DFT results

At the r2SCAN+D3(BJ) level, chalcopyrite CuGaSe2 (I-42d) (+2.25% biaxial strain in the (110) plane) shows a total energy per atom referenced to zero strain of 9.045 meV atom⁻¹ and an average in-plane normal stress (+ tensile, − compressive) of 2.945 GPa. According to MACE-MPA-0 (machine-learned potential), δ-Ni2Al3 (uniaxially strained by -1% along [11-20]) has a total energy per atom referenced to zero strain of 0.912 meV atom⁻¹ and a tension-positive uniaxial stress of -2.102 GPa. At the DFT (PBEsol) level, cubic TaRbF3 (Pm-3m, no. 221) ((001) biaxial strain, ε = -1.5%) (remark: doubtful) shows a total energy per atom referenced to zero strain of 2.652 meV atom⁻¹. At the MEAM (force field) level, Cr2Mn (Cmcm) (-0.8% biaxial strain in the (010) plane) shows a total energy per atom referenced to zero strain of 1.413 meV atom⁻¹ and an average in-plane normal stress (+ tensile, − compressive) of -2.295 GPa. At the DFT (r2SCAN) level, tetragonal Li2O (P4_2/mnm, no. 136) (uniaxially strained by -1.5% along [100]) shows a total energy per atom referenced to zero strain of 0.004 meV atom⁻¹ and a tension-positive uniaxial stress of -0.186 GPa. According to r2SCAN+D3(BJ), 1T-HfS2 (P-3m1) (+1.5% biaxial strain in the (0001) plane, other dimensions held) has a total energy per atom referenced to zero strain of 5.283 meV atom⁻¹ and an average in-plane normal stress (+ tensile, − compressive) of 2.612 GPa. At the DFT (r2SCAN) level, tetragonal Mg5SSe4 (I4/mmm, no. 139) ((001) biaxial strain, ε = +0.75%) shows a total energy per atom referenced to zero strain of 0.980 meV atom⁻¹ and an average in-plane normal stress (+ tensile, − compressive) of 1.030 GPa. According to rVV10, cinnabar (HgS) (P3_221, no. 154) ((11-20) biaxial strain, ε = -1.6%) has a total energy per atom referenced to zero strain of 2.170 meV atom⁻¹ and an average in-plane normal stress (+ tensile, − compressive) of -0.890 GPa. At the DFT (r2SCAN) level, monoclinic Ag6AsPS8 (Pm, no. 6) (uniaxially strained by -0.8% along [100]) shows a total energy per atom referenced to zero strain of 0.118 meV atom⁻¹ and a tension-positive uniaxial stress of -0.197 GPa. At the DFT (PBEsol) level, trigonal Al3P2As (P3m1, no. 156) (uniaxial [1-100] strain of +1.5%, laterally clamped) shows a total energy per atom referenced to zero strain of 2.095 meV atom⁻¹ and a tension-positive uniaxial stress of 2.175 GPa. According to WC, antifluorite Ca2Si (uniaxially strained by +3% along [001]) has a total energy per atom referenced to zero strain of 6.528 meV atom⁻¹ and a tension-positive uniaxial stress of 2.341 GPa. According to DFT (r2SCAN), tetragonal AlAgSiS4 (I-4, no. 82) ((001) biaxial strain, ε = +1%) has a total energy per atom referenced to zero strain of 0.511 meV atom⁻¹ and an average in-plane normal stress (+ tensile, − compressive) of 0.368 GPa. At the PET-OMat-S (machine-learned potential) level, Cu3Au-type Pt3Cr ((110) biaxial strain, ε = +2.25%) shows a total energy per atom referenced to zero strain of 16.66 meV atom⁻¹ and an average in-plane normal stress (+ tensile, − compressive) of 7.747 GPa. At the r2SCAN+D3(BJ)-ATM level, monoclinic ZnCdMg2O4 (Cm, no. 8) ((001) biaxial strain, ε = +1%) shows a total energy per atom referenced to zero strain of 1.225 meV atom⁻¹ and an average in-plane normal stress (+ tensile, − compressive) of 1.530 GPa. According to EAM (force field), tetragonal PtTa (P4/nmm, no. 129) ((100) biaxial strain, ε = +3%) has a total energy per atom referenced to zero strain of 9.454 meV atom⁻¹ and an average in-plane normal stress (+ tensile, − compressive) of 2.930 GPa. At the DFT (r2SCAN) level, orthorhombic ZnHgBeS3 (Imm2, no. 44) (under biaxial strain of +1.5% in the (100) plane, other dimensions fixed) shows a total energy per atom referenced to zero strain of 4.921 meV atom⁻¹ and an average in-plane normal stress (+ tensile, − compressive) of 2.602 GPa.